DFT results

* TaTiMo2 in P2/m, monoclinic: DFT (PBEsol) average nearest-neighbor distance at the 8-coordinate Ti site 2.742 Å